Computed values

Crystal; Space group; Case; Method; Remark; Result
Si(100)-(2×1), with one H on each dimer atom; -; gain peak (mostly the rock of CH3 bonded to C) in the infrared difference spectrum (after less before, reacting groups only, field normal to the surface, 20 cm-1 line width) of the step Si-H* + Hf(NEtMe)4 → Si-NEtMe* + HfH(NEtMe)3, 1.2 nm² cell; r²SCAN+rVV10; the product may have lower forms; harmonic normal-mode frequency 1017 cm^-1
tetragonal BaTiO3; P4mm; Cr on Ti's site; r²SCAN with HSE06 band edges; "the perfect host is probably unstable at 0 K; less sure for a partly filled d or f shell; a charge may not be stable; the host's gap is unsure; this method missed its lab check"; "donor level (1+/0) above E_v 1.49 eV; donor level (1+/0) below E_c 1.82 eV; acceptor level (0/1-) above E_v 1.57 eV; acceptor level (0/1-) below E_c 1.74 eV"
Nd/F co-substituted rutile TiO2 (1 Ti-site Nd and 1 O-site F per 8 f.u.); -; minimum-energy configuration among those examined, no residual stress, sp. gr. P1, rutile parent-cell axes (a ≤ b); PBEsol on r²SCAN+rVV10 geometries; "not checked against measurements; the rutile cell is partly reconstructed"; "a-axis Born effective charge averaged over the O atoms -2.63 e; average Born dynamical charge of O along b -2.62 e; average dynamical effective charge of oxygen in the c direction -3.12 e; a-axis Born effective charge averaged over the F atoms -1.37 e; average Born dynamical charge of F along b -1.27 e; average dynamical effective charge of fluorine in the c direction -2.18 e"
amorphous phase of In-Ga-Zn-O with 1:2:1 cation stoichiometry; -; "Ga atom (bonded to 5 O; 2.39 Å from the defect) at interstitial H (charge +1; as a hydroxyl; nearest metals Ga at 2.4 Å, Ga at 2.4 Å, Zn at 2.4 Å, Ga at 2.7 Å and Zn at 2.9 Å)"; r2SCAN; "such values missed their lab check; a learned potential made the glass; the sign means little, as η is near 1"; "gallium-71 quadrupolar coupling C_Q -4.9 MHz; asymmetry parameter of the nuclear quadrupole interaction 0.91"